| crystal | symmetry | method | calculated band gap E_g [eV] |
|---|---|---|---|
| RbLaZr2O6 | Amm2 | DFT-LDA | 3.04 |